First-principles data

- Ta₂NbTe₆ [C2/m]: DFT (PBEsol) calculated band-gap energy 0.00 eV
- (111)-oriented alpha-iron surface, 6.4-Å-thick slab: optB88-vdW density of states within about 0.2 eV of the Fermi energy 1.184 states/eV per atom, spin polarization P close to the Fermi level 14.50 %, largest atomic spin magnetic moment 2.907 μB
- In2AlP2Sb [I4mm]: r2SCAN meta-GGA formation enthalpy -0.07 eV/atom
- Lu₂GeSiO₇ [Cm]: DFT (PBEsol) formation enthalpy -2.98 eV/atom
- ordered Sn₁.₅Ge₀.₅C [I4̄m2], V(C)⁰ center, 30-atom supercell, referenced to the pure elements: DFT (PBE) (remark: doubtful: it includes the strain energy of another functional's geometry) formation energy E_f -1.63 eV
- MnP-type PdGe [Pnma], (010) surface, 5.3 Å film: DFT (PBE) E_vac − EF 4.48 eV
- GeSb₂STe₃ [R3m]: DFT-LDA Voigt–Reuss–Hill shear modulus 27.63 GPa, VRH Young's modulus 68.94 GPa, single-crystal elastic constant C11 90.03 GPa, single-crystal elastic constant C12 30.35 GPa, single-crystal elastic constant C13 30.84 GPa, single-crystal elastic constant C33 56.04 GPa
- ordered Si₀.₈₇₅Ge₀.₁₂₅ [Cm], Ga(Ge) center, 1 out of 4: DFT-LDA (remark: doubtful: it includes the strain energy of another functional's geometry) energy of substitution 0.50 eV
- (112̄0)-oriented hexagonal lanthana surface, 5.9-Å-thick slab: HSE06@PBE calculated direct band gap 3.863 eV [experiment: La2O3 (C-form, Ia-3): optical gap 5.6 eV (film, onset of strong absorption, UV absorption edge)]
- 2H-WS2 [P63/mmc], Br substituting for S, 1 in 16: rev-vdW-DF2 calculated largest eigenvalue gap in the neighborhood of the Fermi level 0.646 eV, calculated electronic gap between occupied and empty levels 0.000 eV [experiment: undoped WS2 (P63/mmc): band gap 1.4 eV (bulk, indirect)]
- ordered Ta₀.₂₅Nb₀.₇₅P [Pm], V(Nb)⁰ center (site 2 of 3), 32-atom supercell, referenced to the pure elements: r2SCAN meta-GGA (remark: doubtful: it includes the strain energy of another functional's geometry) formation energy E_f 2.40 eV
- Ge₂InSbTe₅ [P3m1]: rVV10 density of states within about 0.4 eV of the Fermi energy 0.348 states/eV per atom
- C [Ia-3], B substituting for C, 1 in 32: DFT-LDA (remark: doubtful: it includes the strain energy of another functional's geometry) energy of substitution 1.45 eV
- SnSSe [C2/m], nanosheet, 2 layers thick: PBE+D3(BJ) energy of cleavage 0.34 J/m2
- (010)-oriented Cd₃SSe₂ surface [Imm2], 19.1-Å-thick slab: Stillinger-Weber (force field) surface energy per unit area 0.80 J/m2
- (112̄0)-oriented ordered Mg₀.₅Cd₀.₅S₀.₅Se₀.₅ surface [P3m1], 4.2-Å-thick slab: r2SCAN meta-GGA surface energy per unit area 0.41 J/m2
- Cu₂Sb₂Se₅ [P3̄m1]: PBEsol+D3(BJ) density of states within about 0.2 eV of the Fermi energy 0.616 states/eV per atom
- Cr₃MnGaAl [P4mm]: DFT (PBEsol) formation enthalpy -0.13 eV/atom
- lithium nitride [P6/mmm], Cd(Li) center (6-fold site), 1 out of 24: DFT-LDA (remark: doubtful: it includes the strain energy of another functional's geometry) energy of substitution 2.28 eV
- ordered RuGe₀.₅Si₀.₅ [P2₁]: PET-MAD-S 1.6 (machine-learned potential) Voigt–Reuss–Hill shear modulus 69.24 GPa, VRH Young's modulus 180.9 GPa, Poisson's ratio (Hill) 0.307, aggregate compressional wave velocity VP 5.214 km/s, isotropic aggregate VS 2.753 km/s, Debye temperature from elastic wave velocities 382.4 K
- FeB-type TiSi [Pnma], (100) surface, 13.1 Å film: DFT-LDA (remark: doubtful: it includes the strain energy of another functional's geometry) surface energy per unit area 2.63 J/m2
- antimony(III) telluride [Pnma], nanosheet, 2 layers thick: PBEsol+D3 E_vac − E_VBM 4.49 eV
- (001)-oriented germanium surface [P4₃2₁2], film thickness: 5.3 Å, termination: H: DFT (PBE) calculated band-gap energy 1.78 eV
- NaBiSSe [R3m], Zn(Na) center, 1 out of 7: DFT (PBEsol) (remark: doubtful: the moment doesn't fit the electron count, so bands are partly filled on this k-mesh) total spin magnetic moment of the cell 0.768 μB, largest atomic spin magnetic moment 0.102 μB
- ZnCdSeTe [Cm]: HSE06@PBE calculated band-gap energy 0.97 eV
- Cu2IrOsO6 [R-3]: WC (remark: doubtful: it includes the strain energy of another functional's geometry) CuOsO₃–CuIrO₃ mixing energy (R3̄c endmembers as reference) -14.77 meV/atom
- (0001)-oriented corundum-type indium(III) oxide surface, 7.2-Å-thick slab: DFT (PBE) (remark: doubtful: it includes the strain energy of another functional's geometry) surface energy per unit area 1.04 J/m2
- (100)-oriented ZrPtGe₂ surface [Pmn2₁], 6.1-Å-thick slab: DFT-LDA E_vac − EF 4.47 eV
- ordered ZnIn₀.₅Ga₁.₅O₄ [R3̄m], Liᵢ⁰ center, 28-atom supercell, referenced to the pure elements: PBE+D3(BJ) (remark: doubtful: it includes the strain energy of another functional's geometry) formation energy E_f -0.23 eV
- SrPbHfTiO6 [Pmmm]: DFT-LDA (remark: doubtful: it includes the strain energy of another functional's geometry) Sr₂HfTiO₆–Pb₂HfTiO₆ mixing energy (P4/mmm endmembers as reference) -0.697 meV/atom
- low cristobalite (silica): DFT (PBEsol) unit-cell parameter a 5.016 Å, cell parameter along the c axis 6.980 Å, density 2.272 g/cm³, ⟨dNN⟩ 1.630 Å, minimum interatomic distance 1.630 Å [experiment: a = 4.969, c = 6.925 Å (α-cristobalite), density 2.26 g/cm³ (cristobalite, X-ray density, phase in fly ash sintered at 1200 C, X-ray diffraction)]
- (100)-oriented NaMnP surface [P4/nmm], 7.4-Å-thick slab: DFT (PBEsol) density of states within about 0.2 eV of the Fermi energy 0.645 states/eV per atom, spin polarization P close to the Fermi level -58.00 %, largest atomic spin magnetic moment 2.499 μB